a-InGaZnO<sub>4</sub> obtained at a quenching rate of 270 K ps⁻¹, O atom (bonded to 1 In and 2 Ga at 1.84 to 2.23 Å), pristine structure from quench run 1
functional: r²SCAN
remark: such values missed their lab check; a learned potential made the glass
¹⁷O QCC (C_Q): 4.80 MHz
quadrupole asymmetry parameter η: 0.41

gas-phase reaction In(vinyl)3 → InH(vinyl)2 + C2H2
functional: ωB97M-V//PBE0-D3(BJ)
remark: not checked against measurements
reaction enthalpy at 298 K: 154.8 kJ/mol
ΔG (298 K, 1 bar): 112 kJ/mol
ΔG (500 K, 1 bar): 81 kJ/mol
ΔG (700 K, 1 bar): 49 kJ/mol

bare Ru(0001), reaction Hf(NMe2)4 → Hf(NMe2)3* + NMe2* (Hf(NMe2)4 = tetrakis(dimethylamido)hafnium) at a full inhibitor layer of 3-hexyne (bound by hexyne → C6H9* + ½ H2; 3.2 per nm²), less one molecule per cell,, 1.57 nm² cell, gas at 10 Pa
functional: transition-state theory on r2SCAN+rVV10
remark: not checked against measurements; from a constrained structure, not a true saddle; with estimated vibrations
log10 A (s⁻¹), reaction from the adsorbed state, 250 °C: 8.6
log10 of the first-order rate constant for reaction of the adsorbed species, in s⁻¹, at 250 °C: -9.0

the reaction AlH(N(CH3)2)2* → AlH(N(CH3)2)* + N(CH3)2* on Al/Co-terminated CoAl(110)
functional: harmonic transition-state theory on r2SCAN+rVV10//rev-vdW-DF2
remark: the same calculation in rev-vdW-DF2 missed its lab check on barriers; the slab's lower magnetic state isn't used
200 °C forward rate constant, log10(k/s⁻¹): 8.6
300 °C forward rate constant, log10(k/s⁻¹): 9.5
400 °C forward rate constant, log10(k/s⁻¹): 10.2
log10 of the site-normalized backward rate constant in s⁻¹ at unit coverages, 300 °C: 8.1
log₁₀ of the surface reaction probability per collision from the gas phase at 300 °C: 0.0

surface-fluorinated monoclinic HfO<sub>2</sub>(-111) (F coverage: 18.3 atoms/nm²), ligand transfer F* + GeCl4 → Cl* + GeFCl3, which hands Cl to a top Hf atom (originally bonded to 5 F and 3 O), surface area of 1.31 nm² per cell
functional: HSE06-D3(BJ)//r2SCAN+rVV10
remark: r2SCAN+rVV10 missed its lab check on barriers; other bonds change too; the product has a lower form; the starting site has a lower form; the surface is metastable, as it has a lower form
highest overall barrier between any state and a later state, with the desorption step counted: 1.87 eV

atomic Cl adsorbed on W(110), with half a layer of O in threefold hollows (2×1), adsorbate density 0.88 nm^-2
functional: r2SCAN+rVV10
net atoms-in-molecules (Bader) charge on the adsorbate: -0.55 e
change in work function on adsorption (ΔΦ): 0.00 eV
modulus of the adsorbate's Hirshfeld-projected spin magnetic moment: 0.00 μB

the gas-phase reaction Ga(Me-amd) + H2O → Ga(OH) + HMe-amd, Me-amd: N,N'-dimethylacetamidinato
functional: transition-state theory on CCSD(T)//PBE0-D3(BJ)
remark: not checked against measurements; the saddle lies below the separated products; the reactants first form a complex; the barrier from the reactants' complex may be much higher
log10 of the pseudo-first-order rate coefficient (s⁻¹) at 200 °C under 100 Pa of the co-reactant: 3.4
log10 of the pseudo-first-order rate coefficient (s⁻¹) at 300 °C under 100 Pa of the co-reactant: 3.1
log10 of the pseudo-first-order rate coefficient (s⁻¹) at 400 °C under 100 Pa of the co-reactant: 3.0

adsorbed O<sub>2</sub> on the iridium (111) surface already bearing 1.9 methylcyclopentadienyl groups per square nanometer, in-plane cell area 1.61 nm²
functional: rev-vdW-DF2
remark: this method missed its lab check on clean surfaces; the clean surface's cell may differ in width
change in adsorption energy relative to the clean surface (positive = weaker binding): -0.16 eV

3-atom W cluster on the β-Si<sub>3</sub>N<sub>4</sub>(10-10) surface terminated by 4.5 NH<sub>2</sub> and 4.5 NH per nm², lowest-energy structure found, unreacted with the surface
functional: r2SCAN+rVV10
remark: this method missed its lab check; may include a change of the surface itself; rests on an intact structure that is metastable against reacting with the surface
−E<sub>form</sub> per atom of the adsorbed cluster, relative to isolated adatoms (positive = stable): 2.79 eV
adatom detachment energy (one atom, final state an isolated adatom): 4.41 eV
formation energy per atom with respect to bulk metal: 4.51 eV
cluster binding energy per atom with respect to atoms in vacuum (> 0 if bound): 3.84 eV

H<sub>2</sub> on Si(100)-(2×1) where every dimer carries one OH on one atom and one H on the other, the OH always on the same side of the row, adsorbed without dissociation, 0.85/nm²
functional: rev-vdW-DF2//r2SCAN+rVV10
remark: not checked against measurements
adsorption energy (negative if bound): -0.07 eV

clean Cu(110), etch step SF6(g) → 2 F (each on 2 Cu) + SF4 (on 1 Cu), where the SF4 is held only through its F, with no bond from its S to the surface (SF6 breaking its S-F bond), surface area of 1.08 nm² per cell
functional: r2SCAN+rVV10
Bader charge of the reacting S atom at the transition state: 3.48 e
Bader charge of the reacting F atom at the transition state: -0.62 e

gaseous HOCO, name: hydroxyformyl radical
functional: r2SCAN-D4//ωB97X-D3(BJ)
remark: not checked against measurements
IE_v: 10.28 eV
vertical electron affinity: 0.76 eV
anion VDE: 1.85 eV

4H-SiC (space group P6<sub>3</sub>mc, No. 186), B<sub>i</sub>, μ<sub>tot</sub>(q = +2) = 1 μB, μ<sub>tot</sub>(q = +1) = 0 μB
functional: r2SCAN + one-dimensional multiphonon theory with HSE06 coupling
remark: other routes probably dominate; such values missed their lab check badly, and real capture can be far faster
hole-capture cross section of the +1 charge state at 300 K, direct multiphonon process: 3.9e-21 cm²

the gas-phase reaction GaH3 → GaH + H2
functional: transition-state theory on r2SCAN-D4//PBE0-D3(BJ)
remark: not checked against measurements
log10 of the HPL rate constant k∞ in s⁻¹ at 200 °C: -10.1
log10 of the HPL rate constant k∞ in s⁻¹ at 300 °C: -5.9
log10 of the HPL rate constant k∞ in s⁻¹ at 400 °C: -2.9

TaN (space group P-6m2, No. 187), Ag diffusing by the vacancy mechanism, substituting for N, as a complex with a vacant N site
functional: RPBE on r2SCAN geometries
remark: not checked against measurements; may not be converged with the cell's size; the host rearranges differently round the pair and the lone vacancy
solute–vacancy binding energy (positive = attractive): 1.05 eV

amorphous In-Ga-Zn oxide (In:Ga:Zn = 2:1:3), O atom (bonded to 2 In, 1 Ga and 1 Zn at 2.02 to 2.25 Å), defect-free, quenched sample 2
functional: HSE06 on r2SCAN geometries
remark: such values missed their lab check; a learned potential made the glass
¹⁷O QCC (C_Q): -1.91 MHz

bare RuAl(110), Si atom (bonded to 4 Br) of intact adsorbed SiBr4, coverage 1.00 per nm²
functional: r2SCAN+rVV10
remark: at best metastable, as a reacted form is lower
minimum Si–Br bond length: 2.20 Å
maximum bond distance r<sub>max</sub>(Si–Br): 2.24 Å
vertical position with respect to the top non-H surface atom prior to adsorption: 3.7 Å

polar dissociation of an isolated IrO<sub>2</sub>Cl molecule to IrO<sub>2</sub>⁺ and Cl⁻ by electron impact
functional: r2SCAN-D4//ωB97X-D3(BJ)
remark: not checked against measurements
thermochemical reaction threshold ΔE(0 K): 10.60 eV

a shorted capacitor of tetragonal (P4mm) PbTiO3 (001) between RuO2-ended SrRuO3(001) electrodes, 9 cation planes thick, ending in PbO, cubic perovskite SrRuO3 strained to fit the film, abrupt single-domain model, planes counted from the interface that the polarization points away from
functional: r2SCAN+rVV10
remark: not checked against measurements
out-of-plane component of the cation–anion relative polar displacement for cation layer 1: 0.14 Å
out-of-plane component of the cation–anion relative polar displacement for cation layer 2: 0.09 Å
out-of-plane component of the cation–anion relative polar displacement for cation layer 3: 0.13 Å
out-of-plane component of the cation–anion relative polar displacement for cation layer 4: 0.11 Å
out-of-plane component of the cation–anion relative polar displacement for cation layer 5: 0.12 Å
out-of-plane component of the cation–anion relative polar displacement for cation layer 6: 0.11 Å

H interstitial defect near the Al<sub>2</sub>O<sub>3</sub>–GaN(0001) interface, 5.1 Å into the GaN from interface 2, the N face, (000-1), of GaN against Al2O3, bonded to 1 N at charge +1, bonded to 3 Ga at charge -1, Fermi level at the VBM of GaN, against H2 molecules
functional: HSE06
remark: one site in one model; not checked against measurements
formation energy of the defect with charge q = +1: -0.79 eV
formation energy of the defect with charge q = 0: 3.00 eV
formation energy of the defect with charge q = -1: 4.94 eV

gas-phase reaction PMeCl2 → PCl2 + Me
functional: r2SCAN-D4//PBE0-D3(BJ)
DH_298 (bond dissociation enthalpy): 268.0 kJ/mol

phosphorus-doped 4H-SiC (P6_3mc) containing 1.3×10²¹ cm⁻³ of substitutional P_Si (2.78% of that sublattice), neutral dopant in a periodic supercell, quasi-cubic site with 4 C neighbors, undoped r2SCAN lattice parameters, 3m site symmetry, without SOC
functional: r²SCAN
remark: not checked against measurements; another form is close in energy, and other methods may prefer it
dopant-induced VB edge shift (host-core reference): -0.041 eV
valence-band-edge spectral weight after doping: 98 %
projection of the VBM state onto P: 0.5 %
ΔE<sub>C</sub> on doping (host-core aligned): -0.062 eV
unfolded spectral weight of the conduction band minimum: 99 %
P contribution to the conduction band minimum: 5.0 %

amorphous indium-zinc oxide (1:2 In:Zn), Zn atom (bonded to 4 O; 3.57 Å from the defect) at an O vacancy (charge +2; the missing O was bonded to 2 In and 2 Zn; nearest metals In at 2.2 Å, Zn at 2.3 Å, Zn at 2.4 Å, In at 2.6 Å and Zn at 3.4 Å)
functional: LAK on r2SCAN geometries
remark: such values missed their lab check; a learned potential made the glass; includes a lasting rearrangement of the glass
zinc-67 quadrupolar coupling C_Q: -26.6 MHz

gas-phase reaction Co(allyl)(CO)3 → Co(allyl)(CO)2 + CO
functional: ωB97M(2)//PBE0-D3(BJ)
remark: this method missed its lab check
DH_298 (bond dissociation enthalpy): 156.4 kJ/mol

NiAl (space group Pm-3m, No. 221), free-standing 1.27 nm diameter [111] nanowire, wire stoichiometry Al<sub>27</sub>Ni<sub>27</sub>, 54 atoms in the 1D unit cell
functional: r²SCAN
broken-bond fraction of the ideal bulk-truncated structure (bulk bonds ≤ 2.97 Å): 19 %
proportion of under-coordinated atoms in the unrelaxed, as-cut geometry: 56 %

magnesium- and tantalum-codoped wurtzite GaN, with 25% and 12.5% of cation sites occupied, respectively, unstressed, one Ga<sub>30</sub>Mg<sub>12</sub>Ta<sub>6</sub>N<sub>48</sub> SQS, uniform polarity inversion across the flat-layer hexagonal state
functional: r2SCAN+rVV10
remark: not checked against measurements
energy barrier for polarization reversal: 209.9 meV per formula unit
energy of the switched state relative to the initial state, with the dopant sites unchanged: 1.7 meV per formula unit
spontaneous polarisation along c, taken as half the switched charge: 125.5 μC/cm²

clean W(110) vs. a-Si<sub>3</sub>N<sub>4</sub>, σ(NH<sub>2</sub>) = 4.3 nm⁻², σ(NH) = 4.3 nm⁻², initial uptake of trichloro(cyclopentadienyl)hafnium after the inhibitor aniline (100 Pa; a full layer wherever it stays), precursor gas at 10 Pa
functional: transition-state theory on rev-vdW-DF2//r2SCAN+rVV10 (no better than guessing on published processes)
remark: this method missed its lab check on sticking probabilities; first steps on ideal surfaces, not a film's selectivity; one patch of a glass that a learned potential made; the limits are for a further step that takes 1 s or no time; the slab has a lower form; this approach missed its lab check on selectivity; uptake on W(110) may be too high
lower limit of log10 of the uptake-rate ratio W(110)/Si<sub>3</sub>N<sub>4</sub> at 150 °C: 0.1
lower limit of log10 of the uptake-rate ratio W(110)/Si<sub>3</sub>N<sub>4</sub> at 250 °C: 0.4
lower limit of log10 of the uptake-rate ratio W(110)/Si<sub>3</sub>N<sub>4</sub> at 350 °C: 0.6
upper limit of log10(R_W(110)/R_Si<sub>3</sub>N<sub>4</sub>) for uptake at 150 °C: 2.1
upper limit of log10(R_W(110)/R_Si<sub>3</sub>N<sub>4</sub>) for uptake at 250 °C: 3.0
upper limit of log10(R_W(110)/R_Si<sub>3</sub>N<sub>4</sub>) for uptake at 350 °C: 3.6

(101)-oriented α-cristobalite SiO<sub>2</sub> with a single-silanol surface concentration of 4.9 × 10¹⁴ cm⁻², O atom (in a molecule with no bond to the surface; bonded to S) of intact adsorbed MeSO3H, 0.61 nm⁻² coverage
functional: r2SCAN ΔSCF on r2SCAN+rVV10 geometries
remark: not checked against measurements
chemical shift ΔE<sub>b</sub> of the O 1s photoelectron line against S-bonded O in methanesulphonic acid vapour: -0.59 eV
initial-state part of the O 1s shift (relative to O bonded to S in gaseous MeSO3H): 0.09 eV
final-state (screening) part of the O 1s shift (relative to O bonded to S in gaseous MeSO3H): -0.68 eV

the reaction Ni(NO)* → Ni* + NO* on Ni-terminated δ-Ni2Si(100) (axes b < a < c)
functional: harmonic transition-state theory on RPBE//rev-vdW-DF2
remark: an earlier saddle may be higher
200 °C forward rate constant, log10(k/s⁻¹): 6.5
300 °C forward rate constant, log10(k/s⁻¹): 7.5
400 °C forward rate constant, log10(k/s⁻¹): 8.1
log10 of the site-normalized backward rate constant in s⁻¹ at unit coverages, 300 °C: 8.3

magnesium- and tantalum-codoped wurtzite AlN, with 16.7% and 8.33% of cation sites occupied, respectively, zero stress, one Al<sub>36</sub>Mg<sub>8</sub>Ta<sub>4</sub>N<sub>48</sub> special quasirandom structure (SQS)
functional: r²SCAN
open-circuit longitudinal sound velocity along the c axis: 8.91 km/s

post-reaction complex for the gas-phase ligand metathesis ZrF<sub>4</sub> + Al(CH<sub>3</sub>)<sub>3</sub> → Zr(CH<sub>3</sub>)F<sub>3</sub> + Al(CH<sub>3</sub>)<sub>2</sub>F, spin multiplicity 1
functional: ωB97M-V//ωB97X-D3(BJ)
remark: not checked against measurements
H<sub>rel</sub> (298 K, separated reactants as zero): -130.1 kJ/mol

gas-phase dissociative ionization e⁻ + HfCpCl3 → HfCl3 + Cp⁺ + 2 e⁻
functional: B2GP-PLYP-D3(BJ)//ωB97X-D3(BJ)
remark: not checked against measurements
thermochemical reaction threshold ΔE(0 K): 12.88 eV